Hf₂CoAu [No. 11] by r²SCAN → electronic density of states near the Fermi level (within about 0.4 eV) 0.575 states/eV per atom
TiTaMoRh [No. 216], substitutional Mn impurity at the Mo site (MnMo), 1 in 8 by HSE → electronic density of states near the Fermi level (within about 0.4 eV) 0.403 states/eV per atom
V₆RuPd [No. 200], neutral antisite vanadium on the Ru sublattice, 32-atom cell by GGA-PBEsol → electronic density of states near the Fermi level (within about 0.4 eV) 0.994 states/eV per atom
Y₂In₅Sn [No. 55], neutral O at an interstitial site (Oᵢ), 32-atom cell by WC → electronic density of states near the Fermi level (within about 0.4 eV) 0.439 states/eV per atom
TiMo₃C₂N₂ [No. 156] by HLE17 → electronic density of states near the Fermi level (within about 0.4 eV) 0.342 states/eV per atom, spin polarisation in the vicinity of the Fermi level -0.07 %, largest local magnetic moment (spin contribution) 0.763 μ_B
ScPdZn₄ [No. 216], neutral Pd vacancy (VPd), 24-atom cell by HSEsol+SOC → electronic density of states near the Fermi level (within about 0.4 eV) 0.412 states/eV per atom
Ta₃Ir₂PdGaIn₂ [No. 38] by r²SCAN → electronic density of states near the Fermi level (within about 0.4 eV) 0.458 states/eV per atom
SrTa₃O₆ [No. 160] by HSE → electronic density of states near the Fermi level (within about 0.4 eV) 0.294 states/eV per atom
Ni3Pt5Si4 [I-42m] by GGA-PBEsol → electronic density of states near the Fermi level (within about 0.4 eV) 0.390 states/eV per atom, Hill shear modulus 48.02 GPa, aggregate Young's modulus Y (VRH) 134.0 GPa, maximum phonon frequency at Γ (simulation cell) 441.7 cm^-1, excess enthalpy over a mechanical mixture of I4/mmm Pt₂Si and I4/mmm Ni₂Si -18.06 meV per atom, νH 0.395
LaCoAl₆ [No. 123] by AM05 → electronic density of states near the Fermi level (within about 0.4 eV) 0.395 states/eV per atom
Sn₃Si₄ [No. 12], neutral Sn self-interstitial (Snᵢ), 42-atom cell by r²SCAN (remark: doubtful: the cell, or its vacuum, may be too small for this result) → electronic density of states near the Fermi level (within about 0.4 eV) 0.131 states/eV per atom
NbW₂Mo [No. 216], substitutional Ta impurity at the W site (TaW) (next to 4 Mo and 4 W), 1 in 16 by r²SCAN+SOC (remark: doubtful) → electronic density of states near the Fermi level (within about 0.4 eV) 0.470 states/eV per atom
Y₂Ni₆Al₃Tl [No. 12] by DFT-LDA → electronic density of states near the Fermi level (within about 0.4 eV) 0.763 states/eV per atom
HfVMnSi₂ [No. 12] by GGA-PBEsol → electronic density of states near the Fermi level (within about 0.4 eV) 0.820 states/eV per atom, spin polarisation in the vicinity of the Fermi level 1.00 %, Hill shear modulus 80.59 GPa, aggregate Young's modulus Y (VRH) 209.6 GPa, maximum phonon frequency at Γ (simulation cell) 497.2 cm^-1, largest local magnetic moment (spin contribution) 0.058 μ_B
Au₃Cd₅ [No. 15], substitutional Zn impurity at the Cd site (ZnCd) (6-fold site), 1 in 20 by r²SCAN → electronic density of states near the Fermi level (within about 0.4 eV) 0.215 states/eV per atom
ordered PdSe₀.₅S₁.₅ [No. 4], neutral Pd vacancy (VPd) (next to 2 S and 2 Se), 24-atom cell by GGA-PBEsol → electronic density of states near the Fermi level (within about 0.4 eV) 0.288 states/eV per atom
CuSbSnS₄ [No. 74], neutral H at an interstitial site (Hᵢ), 28-atom cell by r²SCAN+rVV10+SOC → electronic density of states near the Fermi level (within about 0.4 eV) 0.182 states/eV per atom
Fe₃Ga [No. 63] by r²SCAN → electronic density of states near the Fermi level (within about 0.4 eV) 0.553 states/eV per atom, spin polarisation in the vicinity of the Fermi level -41.09 %, largest local magnetic moment (spin contribution) 2.477 μ_B; vs experiment: Fe3Ga (Fm-3m): ordered moment = 1.5 μB (for Fe, 298 K, site A)
Ru₂PtGa₃ [No. 123], neutral Pt vacancy (VPt), 24-atom cell by r²SCAN → electronic density of states near the Fermi level (within about 0.4 eV) 0.474 states/eV per atom
Ca₂PdAu₃In₂ [No. 156] by r²SCAN+SOC → electronic density of states near the Fermi level (within about 0.4 eV) 0.417 states/eV per atom
LaPtAs [P-6m2], Hf substituting for La, 1 in 12 by vdW-DF-C09 → electronic density of states near the Fermi level (within about 0.4 eV) 0.405 states/eV per atom
V₇Rh [No. 229] by r²SCAN+SOC → electronic density of states near the Fermi level (within about 0.4 eV) 1.201 states/eV per atom
Y3Rh2 [R-3] by OFR2 → electronic density of states near the Fermi level (within about 0.4 eV) 0.710 states/eV per atom
Al2C [P-3m1] by HISS → electronic density of states near the Fermi level (within about 0.4 eV) 0.111 states/eV per atom